Computed values

Crystal, Space group, System, Functional, Remark, Result
Sn₄STe₃, No. 12, -, HSE06, -, average volume per atom 30.0 Å³/atom
Sn₂Ge₅C, No. 35, +1.6% biaxial strain in the (100) plane, rSCAN, -, theoretical bandgap energy 0.00 eV
Be4Br6ICl, P1, -, HSE06+D3, -, highest zone-center phonon frequency of the computed cell 626.4 1/cm; mixing energy relative to Be₂Br₃I and Be₂Br₃Cl in the Cm structure 1.924 meV atom⁻¹
HgGeF6, R-3m, on the lattice of HgHfF6, DD-RSH-CAM, -, theoretical bandgap energy 8.36 eV
Sr₂Rh₂GeSi, No. 99, -, PET-OMat-S (machine-learned potential), -, C44 34.27 GPa; VRH Poisson's ratio 0.221; longitudinal sound speed in the polycrystalline material 4.400 km s⁻¹; transverse acoustic velocity vT in polycrystalline form 2.635 km s⁻¹; θD from the mean sound velocity 297.1 K
TiMo3C2P2, P3m1, -, PBEsol, -, N(E) within ~0.2 eV of EF 0.513 states/eV per atom; shear modulus (VRH average) 110.6 GPa; E_VRH 287.3 GPa; C11 344.1 GPa; C12 129.6 GPa; C13 216.6 GPa
indium gallium aluminum arsenide In₃Ga₂AlAs₆, No. 156, -, r2SCAN, -, electron effective mass m* 0.04 mₑ
Na₂TlPO₄, No. 44, -, GW (G₀W₀@r²SCAN), -, theoretical bandgap energy 5.48 eV
Fr2PbCl4, I4/mmm, -, PBEsol, -, electron effective mass m* 0.31 mₑ
tin oxide SnO, No. 186, -, r²SCAN+rVV10, without LO-TO splitting, highest-frequency Γ mode without LO–TO splitting 554 1/cm
sodium tantalum fluoride NaTaF₆, No. 225, -, r2SCAN, -, theoretical lowest direct band-gap energy E_dir 7.006 eV
Mg-La-Sc compound Mg₆LaSc, No. 123, -, PBEsol, -, bulk modulus 41 GPa
lithium copper scandium selenide LiCuSc₂Se₄, No. 121, -, PET-OMat-S (machine-learned potential), -, ΔEf -1.20 eV/atom
tungsten titanium ruthenium carbide WTiRu₂C₄, No. 25, -, PBEsol, -, bulk modulus 347 GPa
Sr-Co-Ir-Au compound Sr₈CoIrAu₂, No. 139, -, HSEsol, "doubtful: the run may have ended in a false, metastable or unconverged electronic or spin state", N(E) within ~0.4 eV of EF 0.517 states/eV per atom; electron spin polarization in an energy window around EF -0.07 %; mixing energy relative to Sr₄IrAu and Sr₄CoAu in the P4/mmm structure 15.05 meV atom⁻¹
calcium tin sulfide CaSnS₂, No. 123, -, SCAN, -, ΔEf -1.43 eV/atom